| Crystal | Case | Functional | Remark | Charge-state +1 relaxation volume, Fermi level pinned to the valence band edge [Å^3] | Relaxation volume in charge state +1 with the Fermi level at the conduction band minimum [Å^3] | Strain derivative of the defect formation energy, dE_f/dε, for biaxial tension in the (001) plane, q = +1, EF at the VBM [meV/%] | Strain derivative of the defect formation energy under uniaxial tension along [100], charge state +1, Fermi level at the VBM [meV/%] |
|---|---|---|---|---|---|---|---|
| 4H-silicon carbide | vanadium atom occupying a Si lattice site, lowest-energy configuration for each charge state | r²SCAN | not checked against measurements | 2.2 | 2.6 | -100 | -40 |